We ran RPBE on P diffusion in bulk hcp Ru (remark: the same calculation in r2SCAN missed its lab check) and found that its migration barrier of the pair of substitutional P and a vacancy on Ru sites is 1.18 eV and its migration barrier of the P interstitial or interstitialcy is 0.95 eV. When those unreacted O-H bonds that were held in place (2 per cell) around the step O-H* + O-Hf(C5H5)(NMe2)2* → (O)2Hf(C5H5)(NMe2)* + HNMe2 (earlier: HfCp(NMe2)3 binds at O-H and loses NMe2 as HNMe2) on a-SiO2 with 4.1 surface OH sites per nm² (slab model with a cell area of 1.5 nm²) is calculated with finite-field PBEsol (remark: not checked against measurements; one small patch, and a learned potential made the glass; the product may have lower forms; each bond is taken as a local mode), the summed infrared intensity of their stretches (after the step, field normal to the surface) is 29 km/mol. When an In atom (bonded to 5 O at 2.05 to 2.23 Å) in amorphous In-Ga-Zn oxide (In:Ga:Zn = 2:3:1) (defect-free, quenched sample 3) is calculated with DFT (r2SCAN) (remark: such values missed their lab check, which had only other elements; a learned potential made the glass), the quadrupole coupling C_Q of ¹¹⁵In is 175 MHz and the field-gradient asymmetry η is 0.62. When substitutional Pt (Pt(Ge)) in germanium-I (lowest formation energy configuration for each q) is calculated with hybrid DFT (HSE06) (remark: the spin is unsure), the lowest principal value of the elastic dipole (positive if it expands the crystal) (charge 0) is -4.9 eV, the middle principal value of the elastic dipole (positive if it expands the crystal) (charge 0) is -4.9 eV and the highest principal value of the elastic dipole (positive if it expands the crystal) (charge 0) is 7.2 eV. We ran TASK on r2SCAN geometries on cubic In2O3 (space group Ia-3) in which Hf replaces 1.56% of the In atoms (4.8×10²⁰ cm⁻³) (r2SCAN cell dimensions of the dopant-free crystal, periodic neutral dopants on 6-coordinate sites with O ligands, local point group 2, spin-orbit effects excluded) (remark: not checked against measurements; another form is close in energy, and other methods may prefer it) and found that its number of free electrons per dopant is 1. When a single N adatom on bare MgO(100) is calculated with DFT (PBEsol) (remark: the same calculation in r2SCAN+rVV10 missed its lab check on barriers; the saddle is unconfirmed; assumes that the spin changes freely along the path), the hopping diffusion barrier in the easiest direction is 1.272 eV. We ran binary-encounter-Bethe (BEB) theory on G0W0 levels//ωB97X-D3(BJ) on gaseous CClBr3 (name: tribromochloromethane) (remark: this method missed its lab check) and found that its peak total electron-impact ionization cross section is 17.8 Å². We ran DFT (r2SCAN) on the Si-Hf pair (Si(N)–Hf(Si)) in β-silicon nitride (lowest formation energy configuration for each q) (remark: the pair may not be bound; not checked against measurements) and found that its transition level above valence band (0/-1) is 2.81 eV, its pressure coefficient of the transition level's height above the valence band (0/-1) is 1 meV/GPa and its pressure coefficient of the transition level's depth below the conduction band (0/-1) is 14 meV/GPa. When the reaction Si-F + H2S → Si-SH + HF of one molecule with one Si-F bond in amorphous silicon oxyfluoride (SiOF) whose F atomic fraction is 7% (represented by Si36F8O68) (at one 1.58 Å bond picked for a low transition state and for a low product, with the attacked Si bonded to 1 F and 3 O, and the leaving F to 1 Si, with the molecule beside it, before it reacts) is calculated with r2SCAN+rVV10 (remark: the glass is a bond-switching model), the Bader charge of the attacked Si is 3.28 e, the Bader charge of the leaving F is -0.84 e, the Bader charge of the molecule's S is 0.12 e and the Bader charge of the transferred H is -0.04 e. We ran ωB97X-D3(BJ) on the reactant complex of the gas-phase protolysis Nb(N(CH3)2)5 + H2O2 → Nb(N(CH3)2)4(OOH) + HN(CH3)2 (singlet) and found that its Nb-N distance (bond that the reaction breaks) is 2.13 Å, its Nb-N Mayer bond order (bond that the reaction breaks) is 0.66, its H-O distance (bond that the reaction breaks) is 1.01 Å, its H-O Mayer bond order (bond that the reaction breaks) is 0.87, its Nb-O distance (bond that the reaction forms) is 2.52 Å and its Nb-O Mayer bond order (bond that the reaction forms) is 0.42. When adsorbed HCO on the iridium (211) surface already bearing 1.6 methylcyclopentadienyl groups per square nanometer (periodic surface cell of 1.82 square nanometres) is calculated with rev-vdW-DF2, the net Bader charge on the adsorbate is -0.40 e, the work function change on adsorption is -0.02 eV and the highest harmonic wavenumber of the adsorbate is 2871 cm-1. We ran DD-r2SCAN on interstitial Ag (Ag(i)) in alpha-alumina (total magnetic moment 2 μB for q = +3 and 1 μB for q = +2) (remark: the same atoms are lower as another defect; such values missed their lab check) and found that its emission width at 0 K (electron capture at charge +3) is 0.77 eV. We ran DFT (r2SCAN) on vacancy-mediated diffusion of substitutional Ta paired with a vacancy on the Al sublattice along the Σ3 (111)[1-10] symmetric tilt boundary of CsCl-type IrAl (remark: not checked against measurements) and found that its segregation energy from the same defect in bulk IrAl (negative if bound) is -0.35 eV. When RP Sr4Zr3O10 (P21/c phase under 0% (001) epitaxial strain, Ruddlesden-Popper aristotype axes chosen so that a ≤ b) is calculated with r2SCAN+rVV10 (remark: this method missed its lab check; the Ruddlesden-Popper cell can't hold tilts that may lower it; r2SCAN+rVV10 missed a lab check of how strain shifts anatase's soft mode), the soft-mode frequency along a is 120 cm-1, the soft-mode frequency along b is 120 cm-1, the soft-mode frequency along c is 153 cm-1, the soft-mode share of the ionic permittivity along a is 0.19, the soft-mode share of the ionic permittivity along b is 0.19 and the soft-mode share of the ionic permittivity along c is 0.20. We ran DFT (r2SCAN) on an O vacancy with added F near the interface of Al2O3 on Al0.25Ga0.75N(0001) (1.1 Å into the amorphous Al2O3 from interface 2, the N face, (000-1), of Al0.25Ga0.75N against Al2O3) (remark: one site in one model; the defect moves or rebonds away from this site; not checked against measurements) and found that its passivation reaction energy (negative if exothermic) exchanging atoms with F2 molecules (Fermi level at mid-gap of Al0.25Ga0.75N) is -5.90 eV and its passivation reaction energy (negative if exothermic) from HF, releasing 1/2 H2 (Fermi level at mid-gap of Al0.25Ga0.75N) is -3.08 eV. We ran r2SCAN+rVV10 on Ta on Ge's site in Ge4Se3S (P-1) (an ordered alloy, on the 2i site with 1 S + 2 Se neighbours at a mean 2.53 Å) and found that its distance from the Ta atom to its nearest neighbour, S (charge +3) is 2.22 Å, its displacement of the Ta atom from the lattice site (charge +3) is 0.51 Å, its distance from the Ta atom to its nearest neighbour, S (charge +2) is 2.37 Å, its displacement of the Ta atom from the lattice site (charge +2) is 0.48 Å, its distance from the Ta atom to its nearest neighbour, S (charge +1) is 2.47 Å and its displacement of the Ta atom from the lattice site (charge +1) is 0.56 Å. We ran hybrid DFT (HSE06) on the F-C pair (F(O)–C(O)) in hafnium oxide (Pca21, orthorhombic) (charge 0, spin 1/2, on the O site with 3 Hf at a mean 2.10 Å and the O site with 4 Hf at a mean 2.18 Å, about C1 symmetry, nucleus: F with 3 Hf at 2.19 to 2.29 Å and 1 O at 2.44 Å, part of the defect, 2.79 Å from the atom with the most spin) (remark: this charge is never the stable one; the electron may be partly the host's own; in a test radical the isotropic part was over 25% off the all-electron value) and found that its principal ¹⁹F hyperfine value (smallest in size) is 0.19 MHz, its principal ¹⁹F hyperfine value (middle in size) is -7.75 MHz, its principal ¹⁹F hyperfine value (largest in size) is -9.88 MHz and its core-polarization part of the isotropic ¹⁹F hyperfine coupling is -0.24 MHz. We ran ωB97X-D3(BJ) on gaseous MoH(N(SiH3)2)(CO)5 and found that its dipole moment is 2.03 D. When a Zn atom (bonded to 4 O at 1.95 to 2.01 Å) in amorphous In-Zn oxide (In:Zn = 1:2) (defect-free, quenched sample 3) is calculated with HSE06 on r2SCAN geometries (remark: such values missed their lab check; a learned potential made the glass), the quadrupole coupling C_Q of ⁶⁷Zn is 18.1 MHz. When an O atom (neighbours Ga at 1.93 Å (which has 4 O), Zn at 1.95 Å (4 O), Zn at 2.00 Å (4 O), Zn at 2.11 Å (5 O); 1.43 Å from the defect) at an O vacancy (charge +2; the missing O was bonded to 1 Ga and 3 Zn; nearest metals Ga at 1.8 Å, Zn at 2.2 Å, Zn at 2.3 Å, Zn at 2.3 Å and Zn at 3.1 Å) in amorphous gallium-zinc oxide (1:2 Ga:Zn) is calculated with r2SCAN with half a core hole (remark: such values missed their lab check; a learned potential made the glass), the shift of the onset of the O K-edge absorption (relative to the same atom without the defect) is 0.19 eV and the shift of the centroid of the O K-edge absorption (relative to the same atom without the defect) is -0.25 eV. We ran ωB97X-D3(BJ) on the gas-phase formation of SnH2 and HCl from SnHCl and H2 by protonolysis and found that its Sn-H distance (new bond in the first product) is 1.76 Å, its Sn-H Mayer bond order (new bond in the first product) is 0.97, its Hirshfeld charge on the Sn in the first product is 0.28 e, its H-Cl distance (new bond in the second product) is 1.28 Å and its H-Cl Mayer bond order (new bond in the second product) is 0.99. When gaseous IrMe3 (name: trimethyliridium) is calculated with G0W0@ωB97X-D3(BJ)//ωB97X-D3(BJ) (remark: not checked against measurements), the binding energy of occupied level 7 (counted from the highest, with levels of like energy grouped) is 21.9 eV. We ran DFT (r2SCAN) on an In atom (bonded to 5 O at 2.11 to 2.18 Å) in amorphous 3:1:1 indium-gallium-zinc oxide (melt-quench model no. 8, without defects) (remark: such values missed their lab check, which had only other elements; a learned potential made the glass) and found that its quadrupole coupling C_Q of ¹¹⁵In is 229 MHz and its field-gradient asymmetry η is 0.06. We ran HSE06 (partly with r2SCAN force constants) + T-matrix on the Zr vacancy in monoclinic zirconia (P21/c, monoclinic) (q = -4) (remark: not checked against measurements; the defect's scattering is probably a little low; a charged defect's resonance can depend on the cell's size; the change in the bonds probably reaches beyond the atoms calculated; the host's anharmonic force constants fit less well than usual; a lower structure may have been missed; this charge state may not be the stable one) and found that its lowest resonant phonon-scattering frequency (sharp or broad, from the scattering phase shifts) is 2.8 THz.